Calculated properties

Within optB86b-vdW, LuTaN2O (Ima2, no. 46) is found to have an electron effective mass of 0.51 m₀.
CsKCd2OSe2 (Cm, no. 8) was studied in DFT (PBEsol), where its E_f equals -1.01 eV per atom.